- magnesium tetraphosphide (space group No. 14): r²SCAN+rVV10 with independent particles and HSE06's gap ε$_∞$ (IPA) 9.15, polarization-dependent absorption edge shift 0.67 eV, theoretical maximum solar cell efficiency for a film 500 nm thick 19.5 %, linear absorption coefficient at a wavelength of 589 nm 2.34 per μm